Compound & Symmetry & Functional & Result \\
\hline
orthorhombic Sr3SnAt2 & Immm & r2SCAN shifted to the HSE06 gap with spin–orbit coupling & computed blueshift of the absorption onset from the bandgap 0.18 eV; direct absorption edge (α = 10 μm⁻¹) 1.32 eV; optical absorption coefficient for vertical transitions at a wavelength of 589 nm 35 per μm; theoretical maximum power conversion efficiency of a 0.5 μm thick solar cell from direct absorption 4.8 % \\
CaZn2(OH)6·2H2O & P21/c & DFT-r2SCAN & valence-band hole effective mass at an angle of 8° to a 3.4 mₑ; hole effective mass along [010] 6.3 mₑ; effective hole mass along a direction tilted 8° from the normal to the a–b plane 9.3 mₑ \\
orthorhombic HfTa5Ru6 & Cmmm & DFT-r2SCAN & electronic density of states at the Fermi level N(E_F) 0.94 per eV per atom \\
Ba3W2O9 & R-3m & DFT-r2SCAN & m_n* parallel to the (001) plane 0.98 mₑ; c-axis electron effective mass 1.8 mₑ \\
Y5Sc3 & Cmmm & DFT-r2SCAN & largest on-site spin moment (sphere-integrated) 0.75 Bohr magnetons \\
monoclinic Pt8InAl2 & C2/m & DFT-r2SCAN & abs. cross section per particle volume (small sphere in water, 400–700 nm) 17 μm²/μm³; abs. cross section per particle volume (small sphere in water, 700–1350 nm) 4.1 μm²/μm³ \\
Co3OF5 & P-1 & r2SCAN+U & Curie–Weiss temperature -261 K; energy width of the spin-wave spectrum 65 meV; stiffness constant D in the magnon dispersion E = Dq² 421 meV Å²; micromagnetic exchange stiffness 1.7 pJ/m \\
BaCo4Sb12 skutterudite & - & DFT-r2SCAN & enthalpy of formation -0.2 eV per atom \\